Calculated properties

r²SCAN+SOC run on α-niobium oxyphosphate, hole carriers finished: thermoelectric power at 300 K and a carrier density of 1e+18 cm⁻³ = 751 μV K⁻¹, thermoelectric power at 300 K and a carrier density of 1e+19 cm⁻³ = 553 μV K⁻¹, thermoelectric power at 300 K and a carrier density of 1e+20 cm⁻³ = 356 μV K⁻¹, thermoelectric power at 300 K and a carrier density of 1e+21 cm⁻³ = 167 μV K⁻¹
HSE06+SOC run on rock salt lead sulfide, hole carriers finished: thermoelectric power at 300 K and a carrier density of 1e+18 cm⁻³ = 309 μV K⁻¹, thermoelectric power at 300 K and a carrier density of 1e+19 cm⁻³ = 140 μV K⁻¹, thermoelectric power at 300 K and a carrier density of 1e+20 cm⁻³ = 52 μV K⁻¹
r²SCAN+SOC run on tin sesquioxide in C2/m, #12, hole carriers finished: thermoelectric power at 300 K and a carrier density of 1e+18 cm⁻³ = 639 μV K⁻¹, thermoelectric power at 300 K and a carrier density of 1e+19 cm⁻³ = 441 μV K⁻¹, thermoelectric power at 300 K and a carrier density of 1e+20 cm⁻³ = 246 μV K⁻¹, thermoelectric power at 300 K and a carrier density of 1e+21 cm⁻³ = 73 μV K⁻¹
HSE06+SOC run on InPSeS3 in P1, #1, mobile electrons finished: thermoelectric power at 300 K and a carrier density of 1e+18 cm⁻³ = -524 μV K⁻¹, thermoelectric power at 300 K and a carrier density of 1e+19 cm⁻³ = -329 μV K⁻¹, thermoelectric power at 300 K and a carrier density of 1e+20 cm⁻³ = -155 μV K⁻¹, thermoelectric power at 300 K and a carrier density of 1e+21 cm⁻³ = -62 μV K⁻¹
HSE06+SOC run on Cu3GaAl2Se6 in C2, #5, mobile electrons finished: thermoelectric power at 300 K and a carrier density of 1e+18 cm⁻³ = -258 μV K⁻¹, thermoelectric power at 300 K and a carrier density of 1e+19 cm⁻³ = -97 μV K⁻¹, thermoelectric power at 300 K and a carrier density of 1e+20 cm⁻³ = -24 μV K⁻¹
r²SCAN+SOC run on cadmium oxide in R3m, #160, mobile electrons (remark: The undoped crystal's own electrons and holes change the coefficient by 10 μV/K or more up to 10¹⁸ per cm³ at 300 K, up to 10¹⁸ at 600 K and up to 10¹⁹ at 900 K, and the second set's often at heavier doping and lower temperature too. Those values hang on the gap, and on giving electrons and holes the same relaxation time. r2SCAN usually makes a gap too narrow. HSE06 gives these bands a gap of 1.05 eV) finished: thermoelectric power at 300 K and a carrier density of 1e+18 cm⁻³ = -134 μV K⁻¹, thermoelectric power at 300 K and a carrier density of 1e+19 cm⁻³ = -58 μV K⁻¹
HSE06+SOC run on ordered InAs0.5P0.5 in I-42d, #122, mobile electrons finished: thermoelectric power at 300 K and a carrier density of 1e+18 cm⁻³ = -148 μV K⁻¹, thermoelectric power at 300 K and a carrier density of 1e+19 cm⁻³ = -45 μV K⁻¹
HSE06+SOC run on As2P in C2/m, #12, hole carriers finished: thermoelectric power at 300 K and a carrier density of 1e+18 cm⁻³ = 508 μV K⁻¹, thermoelectric power at 300 K and a carrier density of 1e+19 cm⁻³ = 312 μV K⁻¹, thermoelectric power at 300 K and a carrier density of 1e+20 cm⁻³ = 135 μV K⁻¹, thermoelectric power at 300 K and a carrier density of 1e+21 cm⁻³ = 42 μV K⁻¹
HSE06+SOC run on CdGeAsP in I212121, #24, hole carriers finished: thermoelectric power at 300 K and a carrier density of 1e+18 cm⁻³ = 373 μV K⁻¹, thermoelectric power at 300 K and a carrier density of 1e+19 cm⁻³ = 206 μV K⁻¹, thermoelectric power at 300 K and a carrier density of 1e+20 cm⁻³ = 104 μV K⁻¹, thermoelectric power at 300 K and a carrier density of 1e+21 cm⁻³ = 43 μV K⁻¹
r²SCAN+SOC run on ordered Sr0.8Ca0.2Te in I4/mmm, #139, hole carriers finished: thermoelectric power at 300 K and a carrier density of 1e+18 cm⁻³ = 462 μV K⁻¹, thermoelectric power at 300 K and a carrier density of 1e+19 cm⁻³ = 268 μV K⁻¹, thermoelectric power at 300 K and a carrier density of 1e+20 cm⁻³ = 101 μV K⁻¹, thermoelectric power at 300 K and a carrier density of 1e+21 cm⁻³ = 26 μV K⁻¹
r²SCAN+SOC run on lithium hexafluoroarsenate in R-3, #148, mobile electrons finished: thermoelectric power at 300 K and a carrier density of 1e+18 cm⁻³ = -514 μV K⁻¹, thermoelectric power at 300 K and a carrier density of 1e+19 cm⁻³ = -318 μV K⁻¹, thermoelectric power at 300 K and a carrier density of 1e+20 cm⁻³ = -140 μV K⁻¹, thermoelectric power at 300 K and a carrier density of 1e+21 cm⁻³ = -38 μV K⁻¹
HSE06+SOC run on calcium pyrovanadate in C2/m, #12, mobile electrons finished: thermoelectric power at 300 K and a carrier density of 1e+18 cm⁻³ = -674 μV K⁻¹, thermoelectric power at 300 K and a carrier density of 1e+19 cm⁻³ = -476 μV K⁻¹, thermoelectric power at 300 K and a carrier density of 1e+20 cm⁻³ = -279 μV K⁻¹, thermoelectric power at 300 K and a carrier density of 1e+21 cm⁻³ = -105 μV K⁻¹
HSE06+SOC run on TiP2S6 in Fdd2, electrons finished: thermoelectric power at 300 K and a carrier density of 1e+18 cm⁻³ = -692 μV K⁻¹, thermoelectric power at 300 K and a carrier density of 1e+19 cm⁻³ = -494 μV K⁻¹, thermoelectric power at 300 K and a carrier density of 1e+20 cm⁻³ = -299 μV K⁻¹, thermoelectric power at 300 K and a carrier density of 1e+21 cm⁻³ = -115 μV K⁻¹
r²SCAN+SOC run on wurtzite-stannite copper zinc germanium sulfide, hole carriers (remark: The undoped crystal's own electrons and holes change the coefficient by 10 μV/K or more up to 10¹⁸ per cm³ at 900 K, and the second set's often at heavier doping and lower temperature too. Those values hang on the gap, and on giving electrons and holes the same relaxation time. r2SCAN usually makes a gap too narrow. HSE06 gives these bands a gap of 1.77 eV) finished: thermoelectric power at 300 K and a carrier density of 1e+18 cm⁻³ = 504 μV K⁻¹, thermoelectric power at 300 K and a carrier density of 1e+19 cm⁻³ = 309 μV K⁻¹, thermoelectric power at 300 K and a carrier density of 1e+20 cm⁻³ = 139 μV K⁻¹, thermoelectric power at 300 K and a carrier density of 1e+21 cm⁻³ = 60 μV K⁻¹
r²SCAN+SOC run on LuBiO3 in Pnma, electrons finished: thermoelectric power at 300 K and a carrier density of 1e+18 cm⁻³ = -618 μV K⁻¹, thermoelectric power at 300 K and a carrier density of 1e+19 cm⁻³ = -423 μV K⁻¹, thermoelectric power at 300 K and a carrier density of 1e+20 cm⁻³ = -247 μV K⁻¹, thermoelectric power at 300 K and a carrier density of 1e+21 cm⁻³ = -101 μV K⁻¹
HSE06+SOC run on Al2Te5 in C2/m, #12, hole carriers finished: thermoelectric power at 300 K and a carrier density of 1e+18 cm⁻³ = 507 μV K⁻¹, thermoelectric power at 300 K and a carrier density of 1e+19 cm⁻³ = 312 μV K⁻¹, thermoelectric power at 300 K and a carrier density of 1e+20 cm⁻³ = 148 μV K⁻¹, thermoelectric power at 300 K and a carrier density of 1e+21 cm⁻³ = 56 μV K⁻¹